DFT results

- [WO₂F₄]²⁻ dianion in the aqueous phase, octahedral coordination, spin singlet: B3LYP-D4/C-PCM with no outer waters minimum bond length r_min(W–F) 1.947 Å, longest W–F bond length 2.044 Å, W–O(oxo) bond distance 1.754 Å